{"compound": "IrRu2V", "space_group": "Imm2", "method": "r2SCAN meta-GGA", "density of states at the Fermi level with spin-orbit coupling [per eV per atom]": 0.87, "binding energy per atom relative to free atoms (SOC included) [eV per atom]": 6.09}
{"compound": "C9H9Cl3", "space_group": "P-1", "method": "r2SCAN+rVV10 shifted to the HSE06 gap", "long-wavelength limit of the optical refractive index n_∞": 1.81, "ε_inf": 3.28, "index of refraction at 589 nm": 1.85, "long-wavelength Δn": 0.344, "birefringence at 589 nm": 0.387, "V-number": 25}
{"compound": "Ir2Co", "space_group": "I4/mmm", "method": "r2SCAN meta-GGA", "heat of formation [eV per atom]": 0.05}
{"compound": "CoSr2H5", "space_group": "I4mm", "method": "r2SCAN meta-GGA", "heat of formation [eV per atom]": -0.53}
{"compound": "K2Ni(NO3)4", "space_group": "Cc", "method": "r2SCAN+U", "electric field gradient V_zz at Ni [×10²¹ V/m²]": 1.78, "EFG asymmetry parameter η at the Ni site": 0.36, "magnitude of the Ni quadrupole coupling constant [MHz]": 6.96, "highest pure quadrupole resonance frequency of nickel [MHz]": 3.56}
{"compound": "ULi2K2Se4", "space_group": "C2/m", "method": "HSE06 hybrid DFT", "theoretical bandgap energy [eV]": 2.28}
{"compound": "RhPdAgO4", "space_group": "Imma", "method": "r2SCAN meta-GGA", "conduction-band density-of-states effective mass [m_e]": 0.68, "effective density of states in the conduction band at 300 K [per cm³]": 1.4e+19, "spacing of the two lowest CBs [eV]": 0.46, "effective hole mass [m_e]": 2.1, "valence-band density-of-states effective mass [m_e]": 4.3, "VB effective density of states at 300 K [per cm³]": 2.3e+20}
{"compound": "TiS2", "space_group": "R-3m", "method": "r2SCAN+rVV10 shifted to the HSE06 gap", "theoretical offset of the absorption onset above the band gap [eV]": 0.59, "direct absorption onset at α = 10 μm⁻¹ [eV]": 1.23, "optical absorption coefficient for vertical transitions at a wavelength of 589 nm [per μm]": 23, "η_max of an ideal 0.5 μm thick solar cell (direct transitions only) [%]": 10.9}